DFT results

| Crystal | Symmetry | Case | Functional | Remark | Result | measured |
|---|---|---|---|---|---|---|
| stishovite (SiO2) | P42/mnm | (110) surface, 9.0 Å film | DFT-PBE | - | electron affinity χ 4.2 eV | SiO2 (amorphous): electron affinity 0.9 eV (298 K) |
| Ta3NbO10 | Pm | - | DFT (LDA) | - | mean bond length at the Ta site for 5-fold coordination 1.909 Å; mean bond length at the Nb site for 5-fold coordination 1.909 Å | - |
| orthorhombic MoSe₃TeW | Pmn2₁, No. 31 | two-dimensional crystal, 2 layers | PBE+D3(BJ) | - | cleaving energy 0.6 J/m^2 | - |
| In2CTe | R3m | - | PET-OMAD-S+D3(BJ) (machine-learned potential) | - | lowest zone-center optical phonon frequency (negative if imaginary) 51.92 cm⁻¹ | - |
| B1 CHf(001) surface | - | 7.0 Å film | RPBE | - | average DOS within approximately ±0.2 eV of the Fermi level 0.157 states/eV per atom | - |
| Te | - | (10-11) thin film, about 10 Å thick, with Se for the outermost Te | DFT-r2SCAN | - | ionization energy 5.2 eV | - |
| B3 AlSb(110) surface | - | 4.4 Å film | LAK | doubtful: it includes the strain energy of another functional's geometry | surface energy σ 0.5 J/m^2 | - |
| rhombohedral ordered Mg₀.₈Cd₀.₂S | R3m, No. 160 | I at the S position (I(S)) (site 1 of 5), 20% I | DFT-PBE | - | a-axis length 4.095 Å; c-axis length 54.48 Å; doped-site bond distance d_avg, averaged over the 4 nearest neighbours 3.071 Å; atomic volume change ΔΩ/Ω_0 11.34 % | - |